1. ThCr2Si2-type BaPd2As2 (I4/mmm), neutral arsenic vacancy, relative to the pure elements, supercell of 25 atoms: r2SCAN (remark: doubtful: it includes the strain energy of another functional's geometry) defect formation energy 0.77 eV
2. Ta2Nb4AsP5 (Cm), neutral niobium vacancy (site 2 of 4), relative to the pure elements, supercell of 36 atoms: r2SCAN defect formation energy 4.52 eV
3. Hf4SnGeSi2O16 (P-4m2), neutral oxygen vacancy (site 2 of 4), relative to the pure elements, supercell of 24 atoms: r2SCAN (remark: doubtful: it includes the strain energy of another functional's geometry) defect formation energy 3.80 eV
4. SnSi3C2Ge2 (P3m1), neutral Ge-on-Sn antisite, 32-atom cell, from the pure elements: PBE (remark: doubtful: it includes the strain energy of another functional's geometry) defect formation energy -0.31 eV
5. B2 IrAl (Pm-3m), neutral Al vacancy, 32-atom cell, Al-rich: PBEsol defect formation energy 2.06 eV
6. MoPO5 (P4/n), neutral phosphorus vacancy, relative to the pure elements, supercell of 28 atoms: r2SCAN (remark: doubtful) defect formation energy 7.05 eV
7. hcp copper, neutral copper self-interstitial, relative to the pure elements, supercell of 36 atoms: PET-MAD-S 1.6 (machine-learned potential) defect formation energy 3.86 eV
8. TaNbRu6 (C2/m), neutral Ru vacancy (next to 1 Nb, 8 Ru and 3 Ta), 32-atom cell, from the pure elements: r2SCAN+SOC (remark: doubtful: it includes the strain energy of another functional's geometry) defect formation energy 2.34 eV
9. TaWCo6 (P4/mmm), neutral cobalt vacancy (next to 8 Co and 4 Ta), -3.6% biaxial (001) strain, 32-atom supercell, elemental reference states: PBEsol defect formation energy 1.59 eV
10. Pt4CuAl10 (I4/mmm), neutral platinum vacancy (site 1 of 2), relative to the pure elements, supercell of 30 atoms: PBE defect formation energy 3.69 eV
11. ThRhAl (P31m), neutral thorium vacancy, relative to the pure elements, supercell of 27 atoms: PBEsol defect formation energy 3.90 eV
12. ordered Ga0.5Al0.5As (P1), neutral arsenic-on-gallium antisite (site 3 of 3), relative to the pure elements, supercell of 24 atoms: r2SCAN (remark: doubtful: it includes the strain energy of another functional's geometry) defect formation energy 2.49 eV
13. GeBiSbS4 (R3m), neutral germanium vacancy, relative to the pure elements, supercell of 28 atoms: MACE-MPA-0 (machine-learned potential) (remark: doubtful: it includes the strain energy of another functional's geometry) defect formation energy 0.50 eV
14. ordered Sn0.75Si0.25C (P-43m), neutral silicon-on-tin antisite, relative to the pure elements, supercell of 32 atoms: PBE+D3 (remark: doubtful: it includes the strain energy of another functional's geometry) defect formation energy -2.13 eV
15. ordered Ga0.25Al0.75N (P-43m), neutral gallium-on-aluminum antisite, relative to the pure elements, supercell of 32 atoms: PBEsol defect formation energy 1.77 eV
16. In4PAsSb2 (R3m), neutral indium-on-antimony antisite (site 1 of 2), relative to the pure elements, supercell of 32 atoms: PBE (remark: doubtful: it includes the strain energy of another functional's geometry) defect formation energy 1.00 eV
17. HfZrGe2O8 (I-4), neutral germanium vacancy (site 1 of 2), relative to the pure elements, supercell of 24 atoms: r2SCAN defect formation energy 11.18 eV
18. Ti4C3N (R-3m), neutral carbon vacancy (site 1 of 2), relative to the pure elements, supercell of 32 atoms: PET-MAD-S 1.6 (machine-learned potential) defect formation energy 1.11 eV
19. ordered Hf0.75Ti0.25O2 (I-42m), neutral oxygen vacancy (4-fold site), relative to the pure elements, supercell of 24 atoms: SCAN (remark: doubtful: it includes the strain energy of another functional's geometry) defect formation energy 6.09 eV
20. Zr2NbMoC4 (C2/m), neutral carbon vacancy (next to 2 Mo, 1 Nb and 3 Zr), relative to the pure elements, supercell of 32 atoms: PET-OMat-S (machine-learned potential) defect formation energy 0.13 eV
21. Ti4IrNi3Si4 (Pm), neutral Ti vacancy (next to 2 Ir, 4 Ni and 5 Si), 24-atom cell, from the pure elements: r2SCAN defect formation energy 3.82 eV
22. Ag10Cu2Sn3Sb (Pm), neutral Sb-on-Sn antisite (site 3 of 3), 32-atom cell, from the pure elements: r2SCAN defect formation energy 0.08 eV
23. WMoSeTe3 (P3m1), neutral Se-on-W antisite, 24-atom cell, from the pure elements: PBE (remark: doubtful: it includes the strain energy of another functional's geometry) defect formation energy 2.16 eV
24. MgInAlO4 (Imma), neutral aluminum-on-indium antisite, relative to the pure elements, supercell of 28 atoms: BLYP (remark: doubtful: it includes the strain energy of another functional's geometry) defect formation energy -5.41 eV